Computed values

Compound	Space group	Functional	Result
Na2Cs2B10O17	C2/c, no. 15	r²SCAN+rVV10	mean linear thermal expansion coefficient at 300 K within the full quasi-harmonic approximation (r2SCAN) 13.1 ppm/°C; degree of cancellation of the positive thermal expansivity contribution by negative-γ phonon modes at T = 300 K (r2SCAN meta-GGA) 7 %; lowest linear thermal expansion coefficient in any direction at 300 K (r2SCAN) -1.7 ppm/°C; r2SCAN linear thermal expansion coefficient (LTEC) along the direction of maximum expansion at 300 K 34.0 ppm/°C
Co3Fe13	P4/mmm, no. 123	r2SCAN	mean linear thermal expansion coefficient at 300 K within the full quasi-harmonic approximation (r2SCAN) 11.5 ppm/°C; degree of cancellation of the positive thermal expansivity contribution by negative-γ phonon modes at T = 300 K (r2SCAN meta-GGA) 0.00 %